Cu5Pt (#10)
functional: DFT (r2SCAN)
elastic Debye temperature: 334.2 K